WRuO<sub>5</sub> (Amm2, no. 38), neutral O vacancy (V<sub>O</sub>) (next to 2 Ru and 1 W), supercell size: 28 atoms, reference: pure elements by r2SCAN => defect formation energy 3.3 eV
Sc<sub>6</sub>Sb<sub>2</sub>As<sub>3</sub>Te (C2/m, no. 12), neutral Sc vacancy (V<sub>Sc</sub>) (next to 3 As and 3 Sb), supercell size: 36 atoms, reference: pure elements by HSE06 (remark: doubtful: it includes the strain energy of another functional's geometry) => defect formation energy 3.9 eV
PdZrSb (Pnma, no. 62), neutral Pd vacancy (V<sub>Pd</sub>), supercell size: 24 atoms, reference: pure elements by OFR2 (remark: doubtful: it includes the strain energy of another functional's geometry) => defect formation energy 0.9 eV
Hf<sub>2</sub>CSb (P6<sub>3</sub>/mmc, no. 194), neutral C vacancy (V<sub>C</sub>), supercell size: 32 atoms, reference: pure elements by PBEsol => defect formation energy 3.1 eV
AgAuMgBa (R3m, no. 160), neutral Ba vacancy (V<sub>Ba</sub>), supercell size: 32 atoms, reference: pure elements by PBEsol => defect formation energy 2.7 eV
Sc2Ag2SnS6 (C2/m), neutral Ag-on-Sc antisite, 33-atom cell, from the pure elements by MS1 (remark: doubtful: it includes the strain energy of another functional's geometry) => defect formation energy 5.9 eV
Sn<sub>5</sub>Ge<sub>2</sub>Si<sub>3</sub> (Imm2, no. 44), neutral Ge vacancy (V<sub>Ge</sub>) (site 1 of 2), supercell size: 30 atoms, reference: pure elements by r2SCAN+D3(BJ)-ATM (remark: doubtful: it includes the strain energy of another functional's geometry) => defect formation energy 0.7 eV
Sn<sub>2</sub>GeSi (P6<sub>3</sub>mc, no. 186), neutral Ge vacancy (V<sub>Ge</sub>), supercell size: 32 atoms, reference: pure elements by mBEEF (remark: doubtful: it includes the strain energy of another functional's geometry) => defect formation energy 0.4 eV